{"compound": "Cu10 Sr1 Zr1", "space_group": "Pmmm", "system": "Ag(Cu) defect (site 2 of 5), 1 out of 20", "method": "optB88-vdW", "remark": "doubtful: it includes the strain energy of another functional's geometry", "substitution energy [eV]": -0.05}
{"compound": "GeBi2Te4", "space_group": "R-3m", "system": "Si substituting for Bi, 1 in 8", "method": "optB86b-vdW", "remark": "doubtful: it includes the strain energy of another functional's geometry", "substitution energy [eV]": 1.10}
{"compound": "lanthanum stannate (La₂Sn₂O₇)", "space_group": "Fd-3m", "system": "Sc(Sn) defect, 1 out of 8", "method": "DFT-HSE06", "remark": "doubtful: it includes the strain energy of another functional's geometry", "substitution energy [eV]": -1.97}
{"compound": "Hg1 S1 Se2 Zn2", "space_group": "Pm", "system": "Al(Zn) defect (site 2 of 4), 1 out of 8", "method": "vdW-DF2", "substitution energy [eV]": -0.21}
{"compound": "Al1 C1 Hf3 N1", "space_group": "P-3m1", "system": "B(C) defect, 1 out of 8", "method": "DFT-PBEsol", "substitution energy [eV]": 1.34}
{"compound": "Se1 Sn3 Te2", "space_group": "P-3m1", "system": "P(Se) defect, 1 out of 4", "method": "MACE-MPA-0 (machine-learned potential)", "substitution energy [eV]": 1.09}
{"compound": "Ni3Si", "space_group": "Pm-3m", "system": "Pd substituting for Ni, 1 in 24", "method": "SOGGA", "remark": "doubtful: it includes the strain energy of another functional's geometry", "substitution energy [eV]": 0.43}
{"compound": "Au2 Mg4 Sn1", "space_group": "R-3m", "system": "Pb(Sn) defect, 1 out of 4", "method": "DFT (LDA)", "remark": "doubtful: it includes the strain energy of another functional's geometry", "substitution energy [eV]": 0.26}